dimer-reconstructed Si(100)-(2×1) surface with each dimer atom capped by one H, etch step (*O)2(*SiH)SiF + HF(g) → (*O)2SiF2 + *SiH2 (HF breaking the Si-Si dimer bond; O inserted in two of its back bonds), 1.18 nm² cell by ωB97M-V//r²SCAN+rVV10 with a CCSD(T) cluster correction (remark: not checked against measurements) -> ΔE_ads before reaction (negative if bound) -0.25 eV, reaction energy from the separated reactants to the product -2.03 eV
α-cristobalite SiO2(101) slab terminated by 4.9 single Si–OH groups per nm² of surface, etch step (*O)3SiF + CH3F(g) → (*O)2SiF2 + *OCH3 (CH3F breaking the Si-O back bond), 1.63 nm² cell by HSE06-D3(BJ)//r²SCAN+rVV10 with a ωB97M-V cluster correction (remark: not checked against measurements) -> ΔE_ads prior to reaction (< 0 when bound) -0.41 eV, reaction energy from separated reactants to product 0.23 eV